First-principles data

rev-vdW-DF2 run on Cu2MoSe4 (I-42m), [100]–[001] shear strain: +3.6% finished: median energy of the optical transitions = 3.019 eV, energy relative to the unstrained cell = 1.095 meV/atom, shear stress = 0.434 GPa
r2SCAN meta-GGA run on Cu2BiInSe4 (I-42m) finished: median energy of the optical transitions = 3.196 eV
G0W0+BSE run on Cd3S2Se (P6_3mc), under 2 GPa pressure finished: median energy of the optical transitions = 4.885 eV
rev-vdW-DF2 run on Se (P-1), under 1 GPa pressure finished: median energy of the optical transitions = 2.752 eV
MGGAC run on Li3BiO4 (I-43m) finished: median energy of the optical transitions = 8.531 eV
mBJ run on HfV2WO10 (P4), at 10 GPa finished: median energy of the optical transitions = 6.350 eV
r2SCAN meta-GGA run on ordered Mg0.2Cd0.4Zn0.4O (C222_1) finished: median energy of the optical transitions = 6.609 eV, energy relative to the I-4m2 order = -4.844 meV/atom
r2SCAN meta-GGA run on Li8Se3SO16 (P2) finished: median energy of the optical transitions = 11.03 eV
DFT (PBEsol) run on K2SrPbGe2O7 (P3) finished: median energy of the optical transitions = 7.783 eV
HSE06+BSE run on KMgBiCl6 (P312), under 3 GPa pressure finished: median energy of the optical transitions = 7.924 eV
rMGGAC run on Cs2AlGaC4O12 (P-1), +2% uniaxial strain along [100] finished: median energy of the optical transitions = 13.98 eV
G0W0+BSE run on Ge2PN3 (P2_1) finished: median energy of the optical transitions = 5.332 eV